Computed values

BaCoGe (P4/nmm, tetragonal) by PBEsol+DMFT -> highest long-lived on-site d-electron moment in the paramagnetic (PM) phase 0.149 μB, largest equal-time local magnetic moment of any d shell 1.403 μB, mass enhancement m*/m 1.159
D019 MoIr$_3$, Ta replacing Mo, 1/6 substitution by PBEsol+DMFT -> highest long-lived on-site d-electron moment in the paramagnetic (PM) phase 0.067 μB, largest equal-time local magnetic moment of any d shell 1.754 μB